{"formula": "AlGa2In2Sb5", "sg": "I-4m2", "case": "(1 0 0) facet, d_slab = 4.4 Å", "xc": "HSE12s", "remark": "doubtful: it includes the strain energy of another functional's geometry", "specific surface energy [J/m2]": 0.4}
{"formula": "Pt2Ag", "sg": "P-3m1", "case": "(0001) surface, 14.0 Å film", "xc": "EAM (force field)", "specific surface energy [J/m2]": 2.9}